crystal  space group  method  energy separation ΔE to the next valence band [eV]
La2CdPdO6  P21/c  r2SCAN meta-GGA  0.00
CaSeO3  P21/c  r2SCAN meta-GGA  0.00
ordered Cs0.75Rb0.25H  I4/mmm  r2SCAN+rVV10  0.05
Rb2SiF6  P63mc  r2SCAN meta-GGA  0.00
SrNdAgS3  C2/m  r2SCAN meta-GGA  0.44
Sr3Cu2Cd2P4  P-3m1  r2SCAN meta-GGA  0.00
ordered KI0.5Br0.5  Pmmn  r2SCAN+rVV10  0.06
C13H14BrNO3S  P-1  r2SCAN+rVV10  0.00